Calculated properties

[PBEsol ΔSCF on r²SCAN+rVV10 geometries] bare Ru(0001), Si atom (bonded to 4 Br) of intact adsorbed SiBr4, coverage 0.99 per nm² (remark: not checked against measurements; at best metastable, as a reacted form is lower): XPS chemical shift of Si 2p3/2 vs. Si bonded to 4 Br in SiBr4(g) (adsorbate-free surface work function added) = -2.66 eV
[transition-state theory on HSE06//r²SCAN+rVV10 with r²SCAN+rVV10's prefactor] single Os atom adsorbed on clean AlN(10-10) (remark: the same calculation in r2SCAN+rVV10 missed its lab check on barriers; assumes that the spin changes freely along the path; functionals disagree on its spin): adatom hop rate per path along the second-easiest diffusion direction at 25 °C = 2.4e-11 s⁻¹, adatom hop rate per path along the second-easiest diffusion direction at 100 °C = 1.3e-06 s⁻¹, adatom hop rate per path along the second-easiest diffusion direction at 250 °C = 0.30 s⁻¹, adatom hop rate per path along the second-easiest diffusion direction at 400 °C = 290 s⁻¹
[r²SCAN on r²SCAN+rVV10 geometries] bare, unpassivated (001) surface of the monoclinic polymorph of HfO2, F atom (bonded to W; one of 2 alike) of intact adsorbed WF6, adsorbate coverage of 0.95 per nm² (remark: the surface is metastable, as it has a lower form; at best metastable, as a reacted form is lower; a bond of the surface opens): atoms-in-molecules (AIM) charge on F in the ground state = -0.54 e, initial-state F 1s CLS range over like atoms (max − min) = 0.05 eV
[PBEsol on HSE06 geometries] alpha-Al2O3 (R-3c), Ca on Al's site next to Ge on Al's site, charge +1, spin 1/2, about C1 symmetry, nucleus: O with 3 Al at 1.86 to 1.94 Å, 1 O at 2.12 Å and 1 Ca at 2.14 Å, 2.12 Å from the atom with the most spin: isotropic ¹⁷O HFCC = -47.3 MHz, uniaxial hyperfine constant b of the oxygen-17 nucleus (A∥ = a + 2b) = -59.2 MHz, ¹⁷O NQCC = -4.84 MHz, N↑ − N↓ in the atom's Voronoi cell = 0.366 electrons
[BEEF-vdW on rev-vdW-DF2 geometries] bare CoSi2(111), ending in a Si-Co-Si trilayer, ordered monolayer of the carboxylic acid C11H5F17O2 (R-COOH → RCOO* + ½ H2, R = 1H,1H,2H,2H-perfluorodecyl), 2.73 × 10¹⁴ molecules/cm², 1 per cell (remark: not checked against measurements): grafting energy per molecule from the vapour onto the ungrafted surface (favourable when negative) = -1.47 eV, surface work function prior to functionalisation = 5.36 eV
[HISS] N_O+H near the a-SiO2/a-InGaZnO4 interface (model 2), z = 6.4 Å into amorphous InGaZnO4, with z = 0 at interface 1 (remark: one site in one model; includes a wider rearrangement of the stack; not checked against measurements): dissociation energy for release of a free H atom, defect charge q = +2 in both initial and final states = 2.20 eV
[optB88-vdW//rev-vdW-DF2] SiH3CH3* → CH3* + SiH3* on tetragonal WSi2(112) (Si-terminated) with 18.5 W/nm² preadsorbed, lateral cell area: 1.24 nm² (remark: the same calculation in rev-vdW-DF2 missed its lab check on clean surfaces' barriers; the layer is metastable; only an estimate, as no saddle converged; it binds differently on the clean surface; further bonds break past the saddle): ΔΔE_TS (covered − clean, each vs. gas phase) = -3.62 eV
[r²SCAN-D4//ωB97X-D3(BJ)] the gas-phase abstraction Ta((CH3)3CN)(N(CH3)2)3 + OH → Ta(CH3C(CH2)(CH3)N)(N(CH3)2)3 + H2O (remark: the same calculation in ωB97M-V missed its lab check on transition metals' reaction enthalpies): ΔHr(T = 298 K) = -70.6 kJ mol⁻¹